Q: What does r2SCAN+rVV10 with HSE06 band edges give for a C interstitial defect (C_i) in h-boron nitride in P6_3/mmc (remark: a lower state may be missing; an unsure finite-size correction; the host's gap may be too narrow)?
A: The (2+/+) thermodynamic transition level above the valence band edge is 1.46 eV and the (2+/+) thermodynamic transition level below the conduction band edge is 4.06 eV.

Q: What does HSE06 give for a F-on-O substitution (F_O) in hafnium dioxide in Pca2_1 (3-coordinate O site, mean O–Hf bond length 2.10 Å, spin-only moments 0 μB (charge +1) and 1 μB (charge 0)) (remark: one charge is never the lowest (negative U); the host itself traps this carrier about as well)?
A: The (+/0) thermodynamic transition level above the valence band edge is 5.65 eV and the (+/0) thermodynamic transition level below the conduction band edge is 0.44 eV.

Q: What does r2SCAN+rVV10 give for substitutional tungsten on the inner nitrogen sublattice of a free-standing WSi2N4 monolayer (remark: such values missed their lab check)?
A: The (-/2-) thermodynamic transition level above the valence band edge is 2.79 eV, the (-/2-) thermodynamic transition level below the conduction band edge is -0.55 eV and the ε(-1/-2) − E_vac is -2.43 eV.

Task: estimate the r2SCAN+rVV10 with HSE06 band edges + a hydrogenic model with r2SCAN's band mass result for a Ge-on-In substitution (Ge_In) in indium(III) antimonide-I (remark: an unsure finite-size correction; spin-orbit coupling matters here, and is left out; this method missed its lab check).
Answer: (+/0) thermodynamic transition level above the valence band edge 0.36 eV and (+/0) thermodynamic transition level below the conduction band edge 0.00 eV

Task: estimate the HSE06 result for a Si-on-Ti substitution (Si_Ti) in rutile titania in P4_2/mnm (remark: the host's gap is unsure).
Answer: (2+/0) thermodynamic transition level above the valence band edge 0.64 eV and (2+/0) thermodynamic transition level below the conduction band edge 2.77 eV

Task: estimate the r²SCAN result for O interstitial in an amorphous In-Zn mixed oxide (In:Zn = 1:3 by moles of metal) (at a site where it rests at charge 0 as a peroxide ion, with O bonded to Zn at 1.94 Å, In at 2.17 Å, and O bonded to Zn at 1.98 Å, In at 2.24 Å, In at 2.63 Å) (remark: a learned potential made the glass; not checked against measurements, and a related check on crystals missed; one site in one model; includes a lasting rearrangement of the glass).
Answer: (0/2-) thermodynamic transition level above the valence band edge 0.49 eV

Q: What does DD-RSH-CAM give for a Mg interstitial defect (Mg_i) in 2H-molybdenum(IV) sulfide (remark: a lower state may be missing; a less sure level; may be too deep; this method missed its lab check)?
A: The (2+/+) thermodynamic transition level above the valence band edge is 0.99 eV, the (2+/+) thermodynamic transition level below the conduction band edge is 0.47 eV, the (+/0) thermodynamic transition level above the valence band edge is 1.23 eV and the (+/0) thermodynamic transition level below the conduction band edge is 0.24 eV.

Task: estimate the HSE06 result for a W-on-As substitution (W_As) in monoclinic arsenic(III) telluride (4i Wyckoff site, 6 Te neighbours, mean distance 2.87 Å) (remark: spin-orbit coupling matters here, and is left out; less sure for a partly filled d or f shell; a charge may not be stable; this method missed its lab check).
Answer: (3+/2+) thermodynamic transition level above the valence band edge 0.07 eV, (3+/2+) thermodynamic transition level below the conduction band edge 0.69 eV, (2+/+) thermodynamic transition level above the valence band edge 0.11 eV and (2+/+) thermodynamic transition level below the conduction band edge 0.65 eV

Q: What does DD-r2SCAN give for a B interstitial defect (B_i) in zinc-blende Si0.5Ge0.5 in F-43m (chemically ordered alloy, total spin moment of 0 μ_B in the +1 charge state and 1 μ_B in the 0 charge state, with the 0 state in a metastable geometry) (remark: one charge is never the lowest (negative U))?
A: The (+/0) thermodynamic transition level above the valence band edge is 0.73 eV and the (+/0) thermodynamic transition level below the conduction band edge is 0.36 eV.

Q: What does rev-vdW-DF2 give for isolated Cu adatom on an unsupported 1T-SnS2 monolayer (remark: depends on the cell's size; such values missed their lab check)?
A: The (0/-) thermodynamic transition level above the valence band edge is 1.54 eV, the (0/-) thermodynamic transition level below the conduction band edge is -0.06 eV and the ε(0/-1) − E_vac is -5.40 eV.

Q: What does HSE06 give for Mo_Se defect in a free-standing 2H-WSe2 monolayer (remark: such values missed their lab check)?
A: The (+/0) thermodynamic transition level above the valence band edge is 0.29 eV, the (+/0) thermodynamic transition level below the conduction band edge is 1.79 eV, the ε(+1/0) − E_vac is -5.18 eV, the (0/-) thermodynamic transition level above the valence band edge is 1.47 eV, the (0/-) thermodynamic transition level below the conduction band edge is 0.61 eV and the ε(0/-1) − E_vac is -4.01 eV.

Task: estimate the dielectric-dependent range-separated hybrid r2SCAN result for W interstitial inside the layer of free-standing monolayer 2H-WTe2 (remark: the defect holds the carrier little better than the perfect sheet does; such values missed their lab check).
Answer: (-/2-) thermodynamic transition level above the valence band edge 2.11 eV, (-/2-) thermodynamic transition level below the conduction band edge -0.21 eV and ε(-1/-2) − E_vac -3.09 eV